Calculated properties

triple perovskite Os₂Ba₃LiO₉ / DFT-r2SCAN / principal EFG component Vzz at the Os site -4.60 ×10²¹ V/m² / Os-site field-gradient asymmetry parameter 0.00 / size of the Os NMR quadrupolar coupling CQ 95.7 MHz / maximum osmium nuclear quadrupole resonance (NQR) frequency 47.8 MHz